{"compound": "near-interfacial V_O (F added) in Al2O3/Ge(001)", "system": "located 0.4 Å into the amorphous Al2O3 film from interface 1, the upper (001) germanium surface", "method": "r2SCAN", "remark": "one site in one model; includes a wider rearrangement of the stack; not checked against measurements", "binding energy (positive if bound) relative to interstitial F 5.1 Å into the amorphous Al2O3 (Fermi level at the VBM of Ge) [eV]": 1.04, "binding energy (positive if bound) relative to interstitial F 5.1 Å into the amorphous Al2O3 (Fermi level at mid-gap of Ge) [eV]": 0.78}